DFT results

With r²SCAN, we obtain for B interstitial migration in hexagonal hafnium (Hf) (P63/mmc, hexagonal) (rate-limiting transition state for 3D diffusion, B adjacent to 6 Hf) a closest B-Hf contact of 2.17 angstrom, a B offset from the nearest ideal Hf position of 1.64 angstrom and a B jump distance of 1.73 angstrom.